DFT results

crystal	space group	case	theory	remark	density of states within about 0.4 eV of the Fermi level [states/eV per atom]
CdO	Fm-3m	neutral O interstitial, 32-atom cell	DFT (r2SCAN)	doubtful: the average over energy may be far from the value at the Fermi level itself, and can even change the other way	0.166
mu-Co$_7$Ta$_6$	-	Zn substitutional on Co (6-fold site), 1-in-28 replacement	r²SCAN+rVV10	-	1.043